crystal; space group; case; functional; remark; result; experimental value
CsAg3Se2; P-3m1, trigonal; -; r²SCAN50; -; calculated electronic band gap 5.15 eV; -
CdTe; -; uniaxial strain ∥ [110]: +4.5%; DFT (PBEsol); -; lowest optical phonon frequency at Γ (imaginary shown as negative) 135.0 cm-1; -
HfTa2; P-62m, hexagonal; -; WC; doubtful: it includes the strain energy of another functional's geometry; E_form 0.28 eV per atom; -
CsRbLi2Se2; P4mm, tetragonal; -; DFT (r2SCAN); -; calculated electronic band gap 2.90 eV; -
TiPd2Zn; P4/mmm, tetragonal; -; HISS; -; calculated electronic band gap 0.00 eV; -
Zr4Ti4Si3Ge; I4mm, tetragonal; -; PET-OMAD-S (machine-learned potential); -; "transverse elastic wave velocity in the polycrystal 3.191 km s⁻¹; elastic-constant Debye temperature TD 409.8 K"; -
CoAg5; Cmmm, orthorhombic; -; r²SCAN+rVV10; not the ground state; magnetic moment 0.32 μ_B/atom; -
β-MoGe2; -; +1.5% shear, axes [001] and [100]; hybrid DFT (HSE06); -; lowest optical phonon frequency at Γ (imaginary shown as negative) 187.9 cm-1; -
tetragonal BaWO4; -; -1% biaxial strain parallel to (001); DFT (r2SCAN); -; "lowest optical phonon frequency at Γ (imaginary shown as negative) 60.08 cm-1; relative permittivity εr (electronic contribution, averaged over directions) 3.283; polarization-averaged long-wavelength refractive index 1.812; linear birefringence (e-ray index minus o-ray index) 0.000"; unstrained BaWO4 (tetragonal, I41/a): refractive index = 1.84 (at 1064 nm)
Ti2Ru6B; Fm-3m; -; SevenNet-0 (machine-learned potential); -; "isotropic aggregate VP 5.240 km s⁻¹; transverse elastic wave velocity in the polycrystal 1.392 km s⁻¹; elastic-constant Debye temperature TD 197.1 K"; -
ZnGaSnSb3; Imm2, orthorhombic; -; hybrid DFT (HSE06); -; average volume per atom 30.9 A^3/atom; -
Ga2Al2Te5Se; Cm; -; HSE06+D3(BJ); -; average volume per atom 26.4 A^3/atom; -
HgCd3Se2Te2; Cmm2, orthorhombic; -; DFT (r2SCAN); -; "hole eff. mass (directional harmonic avg.) 0.144 m_e; arithmetic mean of the Voigt and Reuss shear moduli 14.39 GPa; VRH Young's modulus 39.02 GPa; Poisson's ratio (Voigt–Reuss–Hill average) 0.355; isotropic aggregate VP 3.231 km s⁻¹"; -
SrSn; Cmcm, orthorhombic; -; SG4; -; calculated electronic band gap 0.00 eV; -
NaAlS2; P-3m1, trigonal; -; vdW-DF-C09; -; average volume per atom 18.1 A^3/atom; -
Lu2YBiO6; R3, rhombohedral; -; DFT (PBEsol); -; average volume per atom 14.3 A^3/atom; -
L12 TiRh3; -; uniaxial strain ∥ [001]: +3%; DFT (r2SCAN); -; "DOS near EF (about ±0.2 eV) 0.888 states/eV per atom; average Fermi velocity 4.183 10⁵ m/s; E_strain 9.808 meV per atom; uniaxial stress (+ tensile, − compressive) 7.501 GPa"; -
Mg8SeSTe6; Pm, monoclinic; uniaxial strain ∥ [010]: +1%; DFT (r2SCAN); without LO-TO splitting; highest optical phonon frequency at Γ 312 cm-1; -
LaAgSb; I41md, tetragonal; -; DFT (PBEsol); without LO-TO splitting; highest optical phonon frequency at Γ 206 cm-1; -
In2BSb3; P3m1, trigonal; -; SG4; -; "elastic modulus C44 19.83 GPa; Poisson's ratio (Voigt–Reuss–Hill average) 0.336; Vickers hardness (empirical model) 2.840 GPa; isotropic aggregate VP 3.606 km s⁻¹; transverse elastic wave velocity in the polycrystal 1.791 km s⁻¹; elastic-constant Debye temperature TD 195.7 K"; -
Ag2MnSnS4; I-42m, tetragonal; -; PBEsol+U; -; maximum site-projected spin moment 4.503 μB; -
Mg2YSi2; P4/mmm, tetragonal; +0.8% biaxial strain parallel to (001); HSEsol; -; "DOS near EF (about ±0.2 eV) 0.256 states/eV per atom; E_strain 1.373 meV per atom; avg. in-plane stress (+ = tension) 1.421 GPa"; -
Zn4S2SeTe; Pm, monoclinic; uniaxial strain ∥ [100]: +1.6%; DFT (r2SCAN); -; average volume per atom 22.7 A^3/atom; -
NbPtGa; F-43m, cubic; -; PET-OMAD-S (machine-learned potential); -; "arithmetic mean of the Voigt and Reuss shear moduli 65.49 GPa; VRH Young's modulus 173.5 GPa; elastic modulus C11 227.1 GPa; elastic modulus C12 134.0 GPa; elastic modulus C44 82.33 GPa; Poisson's ratio (Voigt–Reuss–Hill average) 0.325"; -